DFT results

HgCr2Se4 in Fd-3m, neutral Cr vacancy, 28-atom cell; PBEsol+DMFT; largest long-lived d-shell local moment in the paramagnetic state 3.276 μB; maximum short-time (τ = 0) d-shell moment 3.487 μB
rhombohedral gallium sesquioxide in #160, Ga-site Sn (5-fold site), 1 out of 14; LAK (remark: doubtful: it includes the strain energy of another functional's geometry); energy of substitution 3.18 eV